Compound	Space group	Case	Functional	Bulk modulus K [GPa]
NiCSe	P2$_{1}$3	no spin	GGA-PBE	150